Simulation summary

compound & system & theory & remark & solution energy (from the free gas, negative if bound) [eV] \\
\hline
amorphous Si40C44H60 (SiC:H, [H] = 42 at.%) & one NO molecule, lowest-energy site in one cell, centered 2.18 Å from the nearest atom of the pristine glass, shortest contact O–H 1.96 Å & r2SCAN on r2SCAN+rVV10 geometries & not checked against measurements; the glass is a bond-switching model; the search can miss sites where the gas takes an electron or reacts & 0.25 \\